## amorphous HfO2 with 6.7 OH per nm², reaction O-H* + CoCp2 → O-Co(C5H5)* + CpH (CoCp2 = bis(cyclopentadienyl)cobalt), 1.19 nm² cell, gas at 10 Pa
transition-state theory on rev-vdW-DF2//r2SCAN+rVV10 results
remark: not checked against measurements; its electronic state is in doubt; one patch of a glass that a learned potential made
log10(k_des/s⁻¹) of the gaseous product at 250 °C: 11.0

## hydroxylated monoclinic ZrO2(-111), with 4.5 bridging OH per nm², reaction [C4H10O3P]H* + Hf(NMe2)4 → [C4H10O3P]Hf(NMe2)3* + HNMe2 (Hf(NMe2)4 = tetrakis(dimethylamido)hafnium) at a full inhibitor layer of butylphosphonic acid (bound by BuPO3H2 + OH* → PC4H10O3* + H2O; 4.5 per nm²), less one molecule per cell,, 1.33 nm² cell, gas at 10 Pa
transition-state theory on ωB97M-V//r2SCAN+rVV10 results
remark: not checked against measurements; a chelated product may be lower; the reference layer relaxed to a lower form; with estimated vibrations
log10(k_des/s⁻¹) of the gaseous product at 250 °C: 6.7

## amorphous SiO2 surface with an OH density of 4.1 nm⁻², reaction O-H* + Ru(acac)3 → O-Ru(acac)2* + Hacac (Ru(acac)3 = tris(acetylacetonato)ruthenium) at a full inhibitor layer of bis(dimethylamino)dimethylsilane (bound by SiMe2(NMe2)2 + H* → SiC4H12N* + C2H7N; 2.1 per nm²), less one molecule per cell,, in-plane cell area 1.45 nm², pressure of the gas 10 Pa
transition-state theory on optB88-vdW//r2SCAN+rVV10 results
remark: not checked against measurements; one patch of a glass that a learned potential made; the reference layer relaxed to a lower form; the slab has a lower form; with estimated vibrations
log10(k_des/s⁻¹) of the gaseous product at 250 °C: 7.5
lg of the reactive collision probability at the surface at 250 °C: -5.9

## H-capped silicon (100)-(2×1) surface, one H on each atom of the dimers, reaction [C4H9O3P]H* + Ru(EtCp)2 → [C4H9O3P]Ru(EtCp)* + EtCpH (Ru(EtCp)2 = bis(ethylcyclopentadienyl)ruthenium) at a full inhibitor layer of butylphosphonic acid (bound by BuPO3H2 + H* → PC4H10O3* + H2; 5.1 per nm²), less one molecule per cell,, in-plane cell area 1.18 nm², pressure of the gas 10 Pa
transition-state theory on optB88-vdW//r2SCAN+rVV10 results
remark: not checked against measurements; with estimated vibrations
log10(k_des/s⁻¹) of the gaseous product at 250 °C: 9.8

## amorphous Si3N4 with 4.3 NH2 and 4.3 NH per nm², carrying the product of RuCpEt(CO)2 → RuC9H10O2* (with new covalent bonds), reaction Ru(C5H5)Et(CO)2* + H2 → RuHEt(CO)2* + CpH, in-plane cell area 1.16 nm², pressure of the gas 10 Pa
transition-state theory on r2SCAN+rVV10 results
remark: not checked against measurements; its edge-sharing tetrahedra may be unusually reactive; one patch of a glass that a learned potential made; the reference surface relaxed to a lower form; the slab has a lower form
log10(k_des/s⁻¹) of the gaseous product at 250 °C: 11.4
lg of the reactive collision probability at the surface at 250 °C: -18.0

## bare Cu(111), reaction C3H7O* + H2O → iPrOH + OH* at a full inhibitor layer of isopropanol (bound by iPrOH → C3H7O* + ½ H2; 3.4 per nm²), 1.48 nm² cell, gas at 10 Pa
transition-state theory on r2SCAN+rVV10 results
remark: this method missed its lab check on layers' densities and losses
log10(k_des/s⁻¹) of the gaseous product at 250 °C: 9.7
lg of the reactive collision probability at the surface at 250 °C: -3.4

## hydroxylated wurtzite ZnO(0001), with 5.6 bridging OH per nm², reaction C4H9S* → C4H8 + SH* at a full inhibitor layer of butanethiol (bound by BuSH + OH* → C4H9S* + H2O; 5.5 per nm²), 1.44 nm² cell
transition-state theory on r2SCAN+rVV10 results
remark: this method missed its lab check on layers' densities and losses; the polar slab has an unscreened field
log10(k_des/s⁻¹) of the gaseous product at 250 °C: 12.9

## clean Rh(111) surface, reaction C4H9S* → C4H8 + SH* at a full inhibitor layer of butanethiol (bound by BuSH → C4H9S* + ½ H2; 7.0 per nm²), simulation cell cross-section 0.99 nm²
transition-state theory on optB88-vdW//r2SCAN+rVV10 results
remark: r2SCAN+rVV10 missed its lab check on layers' densities and losses; its electronic state is in doubt; r2SCAN+rVV10's magnetism here may be an artefact; with estimated vibrations
log10(k_des/s⁻¹) of the gaseous product at 250 °C: 13.0

## clean Pt(111) surface, reaction C6H9* + H2O → hexyne + OH* at a full inhibitor layer of 3-hexyne (bound by hexyne → C6H9* + ½ H2; 3.0 per nm²), in-plane cell area 1.67 nm², pressure of the gas 10 Pa
transition-state theory on r2SCAN+rVV10 results
remark: this method missed its lab check on layers' densities and losses
log10(k_des/s⁻¹) of the gaseous product at 250 °C: 0.7
lg of the reactive collision probability at the surface at 250 °C: -20.3

## model ruthenium native oxide, disordered RuO2 on Ru(0001), OH density 3.8 per nm², reaction C4H12NOSi* + H* → C4H13NOSi at a full inhibitor layer of bis(dimethylamino)dimethylsilane (bound by SiMe2(NMe2)2 + H* → SiC4H12N* + C2H7N; 1.9 per nm²), simulation cell cross-section 1.57 nm²
transition-state theory on r2SCAN+rVV10 results
remark: this method missed its lab check on layers' densities and losses; one patch of a glass that a learned potential made
log10(k_des/s⁻¹) of the gaseous product at 250 °C: 3.0

## clean TiN (100) facet, reaction Mo(cht)(CO)3 → Mo(cht)(CO)2* + CO* (and then CO leaves to the gas; Mo(cht)(CO)3 = tricarbonyl(cycloheptatriene)molybdenum) at a full inhibitor layer of acetylacetone (enol) (bound by Hacac → C5H7O2* + ½ H2; 3.4 per nm²), less one molecule per cell,, in-plane cell area 1.78 nm², pressure of the gas 10 Pa
transition-state theory on r2SCAN+rVV10 results
remark: not checked against measurements; a spectator ligand has slipped on or left its metal; with estimated vibrations
log10(k_des/s⁻¹) of the gaseous product at 250 °C: 6.8
lg of the reactive collision probability at the surface at 250 °C: -11.7

## amorphous Al2O3 surface with an OH density of 7.2 nm⁻², reaction [C5H7O2]* + Mo(PhEt)2 → [C5H7O2]Mo(PhEt)* + PhEt (Mo(PhEt)2 = bis(ethylbenzene)molybdenum) at a full inhibitor layer of acetylacetone (enol) (bound by Hacac + OH* → C5H7O2* + H2O; 3.6 per nm²), less one molecule per cell,, in-plane cell area 1.11 nm², pressure of the gas 10 Pa
transition-state theory on optB88-vdW//r2SCAN+rVV10 results
remark: not checked against measurements; one patch of a glass that a learned potential made; the slab has a lower form; with estimated vibrations
log10(k_des/s⁻¹) of the gaseous product at 250 °C: 11.9

## amorphous Ta2O5 surface with 4.7 OH groups per nm² after bis(tert-butylimido)bis(dimethylamido)molybdenum reacts with O-H* to form O-Mo(NtBu)2(NMe2)* and release dimethylamine, reaction Mo(NtBu)2(NMe2)* + H2 → MoH(NtBu)2* + HNMe2, in-plane cell area 1.27 nm², pressure of the gas 10 Pa
transition-state theory on r2SCAN+rVV10 results
remark: not checked against measurements; one patch of a glass that a learned potential made; the reference surface relaxed to a lower form; the slab has a lower form
log10(k_des/s⁻¹) of the gaseous product at 250 °C: 6.2
lg of the reactive collision probability at the surface at 250 °C: -13.4

## model native oxide of W: a-WO3, 4.1 OH nm⁻², reaction C6H11O* + H* → C6H12O at a full inhibitor layer of 3-hexyne (bound by hexyne + H* → C6H11*; 2.7 per nm²), simulation cell cross-section 1.46 nm²
transition-state theory on r2SCAN+rVV10 results
remark: this method missed its lab check on layers' densities and losses; one patch of a glass that a learned potential made
log10(k_des/s⁻¹) of the gaseous product at 250 °C: 5.1

## Cu2O(100) with 5.6 μ-OH/nm² (a copper native-oxide model) bearing the O-WF5* product of O-H* + WF6 → O-WF5* + HF, reaction WF5* + H2 → WHF4* + HF, in-plane cell area 1.43 nm², pressure of the gas 10 Pa
transition-state theory on r2SCAN+rVV10 results
remark: not checked against measurements; the path was followed in a higher electronic state
log10(k_des/s⁻¹) of the gaseous product at 250 °C: 10.4
lg of the reactive collision probability at the surface at 250 °C: -17.7

## clean Ru(0001) surface, reaction [C2H4S2]H* + Hf(NMe2)4 → [C2H4S2]Hf(NMe2)3* + HNMe2 (Hf(NMe2)4 = tetrakis(dimethylamido)hafnium) at a full inhibitor layer of 1,2-ethanedithiol (bound by ethanedithiol → C2H5S2* + ½ H2; 3.2 per nm²), less one molecule per cell,, in-plane cell area 1.57 nm², pressure of the gas 10 Pa
transition-state theory on r2SCAN+rVV10 results
remark: not checked against measurements; with estimated vibrations
log10(k_des/s⁻¹) of the gaseous product at 250 °C: 11.1
lg of the reactive collision probability at the surface at 250 °C: -1.8